Computed values

| formula | symmetry | case | method | result |
|---|---|---|---|---|
| RbZr2(PO4)3 | R-3c | - | r2SCAN | vibrational free energy (50 K) 87 meV/atom; vibrational free energy (100 K) 85 meV/atom; vibrational free energy (200 K) 75 meV/atom; vibrational free energy (298 K) 59 meV/atom; vibrational free energy (600 K) -24 meV/atom; vibrational free energy (1000 K) -184 meV/atom |
| ilmenite-type lithium metaarsenate | R-3, no. 148 | conduction electrons | r²SCAN + spin-orbit coupling | Seebeck coefficient at 300 K (doping 1e+18 per cm³) -419 μV/K; Seebeck coefficient at 300 K (doping 1e+19 per cm³) -227 μV/K; Seebeck coefficient at 300 K (doping 1e+20 per cm³) -77 μV/K |